First-principles data

Within DD-PBE0 on HSE06 geometries, N_O–Cuᵢ in α-quartz SiO₂ (space group P3₂21) (charge +1, spin 1/2, about C1 symmetry, nucleus: O with 2 Si at 1.63 to 1.67 Å and 1 Cu at 2.31 Å, 2.31 Å from the atom with the most spin) is found to have a Fermi contact hyperfine coupling a_iso of ¹⁷O of -24.4 MHz, a uniaxial hyperfine constant b of the oxygen-17 nucleus (A∥ = a + 2b) of -5.94 MHz, a CQ(¹⁷O) of -4.80 MHz and a site spin magnetisation (Voronoi-cell integration) of 0.028 electrons.